Simulation summary

CoSiP2 (C2)
functional: vdW-DF2
mean atomic volume: 18 Å3/atom

Cs$_{2}$GeF$_{2}$Cl$_{4}$ (No. 139)
functional: DFT (r2SCAN)
remark: without LO-TO splitting
maximum zone-center phonon frequency (no LO-TO splitting): 594 cm⁻¹

Mg2BeHgZn2Te6 (C2), shear strain of +2.25% between the [100] and [010] directions
functional: DFT-PBEsol
remark: without LO-TO splitting
maximum zone-center phonon frequency (no LO-TO splitting): 440 cm⁻¹

Ga2Al4N5P (P3m1), +2.25% biaxial strain in the (11-20) plane, other dimensions held
functional: optB88-vdW
DOS near E$_{F}$ (about ±0.4 eV): 0.056 states/eV per atom

LiHfRhSi (No. 216)
functional: PBEsol+DMFT
largest long-lived d-shell local moment in the paramagnetic state: 0.004 μB
largest instantaneous d-shell magnetic moment: 1.205 μB

Cu$_{2}$InAlTe$_{4}$ (No. 82)
functional: DFT (r2SCAN)
mean atomic volume: 29 Å3/atom

RuIrGeSi (No. 65)
functional: optPBE-vdW
DOS near E$_{F}$ (about ±0.2 eV): 0.530 states/eV per atom

CaPdGa$_{2}$Si (No. 44)
functional: DFT (r2SCAN)
mean atomic volume: 18 Å3/atom

BaLaSn$_{2}$Ge$_{2}$ (No. 164)
functional: AM05
remark: doubtful: it includes the strain energy of another functional's geometry
formation enthalpy: -0.6 eV/atom

HfPtNi$_{2}$ (No. 123), at the lattice parameters of HfPtPd$_{2}$
functional: DFT (r2SCAN)
DOS near E$_{F}$ (about ±0.2 eV): 0.297 states/eV per atom
mean Fermi velocity ⟨v$_{F}$⟩: 2.516 10⁵ m/s
largest single-site spin moment (m$_{max}$): 0.000 μB

Ti3Co2Ir3 (P-62m), -3.6% uniaxial strain along [0001]
functional: DFT-PBEsol
DOS near E$_{F}$ (about ±0.2 eV): 0.986 states/eV per atom
energy difference ΔE with respect to the unstrained lattice: 14.60 meV per atom
tension-positive uniaxial stress: -9.726 GPa

CoNi$_{2}$ (No. 69)
functional: EAM (force field)
mean atomic volume: 11 Å3/atom

ZrVAg (No. 129), pressurized to 2.5 GPa
functional: PET-OMat-S (machine-learned potential)
mean atomic volume: 18 Å3/atom

ScGaAl$_{2}$N$_{4}$ (No. 6)
functional: DFT (LDA)
CBM effective mass: 0.28 m_e

Li$_{2}$BrClF$_{8}$ (No. 81)
functional: RS-DDH
computed band gap E$_{g}$: 7.7 eV

WCo2Cu (I4/mmm), on the lattice of WRh2Cu
functional: DFT (r2SCAN)
DOS near E$_{F}$ (about ±0.2 eV): 0.846 states/eV per atom
mean Fermi velocity ⟨v$_{F}$⟩: 2.478 10⁵ m/s
spin polarization near the Fermi level: -28.16 %
largest single-site spin moment (m$_{max}$): 1.582 μB